DFT results

| compound | symmetry | case | functional | remark | shortest Hf-N distance (among the unstrained crystal's neighbours, at the highest stress) [Å] | longest Hf-N distance (among the unstrained crystal's neighbours, at the highest stress) [Å] |
|---|---|---|---|---|---|---|
| HfN | Fm-3m | pure shear stress on the (111) plane in the [11-2] direction | r²SCAN | past the first instability in r2SCAN | 2.04 | 2.66 |